Formula	Symmetry	Case	Functional	Surface energy [J/m2]
Zr4PtGa	P4/mcc	(102) surface	r²SCAN	1.9
TiPd$_{5}$Si	P4/mmm	(112) surface	r²SCAN	1.6
D8m W$_{5}$Si$_{3}$	-	(321) surface	r²SCAN+rVV10	2.9
ThCr2Si2-type LaCo$_{2}$Si$_{2}$	I4/mmm	(102) surface	r²SCAN	1.6
TiNbMo	Fmm2	(113) surface	r²SCAN	2.3
Co$_{3}$ZnN	Pm$\bar{3}$m	(111) surface	r²SCAN	1.8
Hf$_{3}$Cu$_{4}$Si$_{2}$	P$\bar{6}$2m	(21$\bar{3}$1) surface	PBEsol	2.3
ScFeGe	P-62m	(10-10) surface	r²SCAN	1.7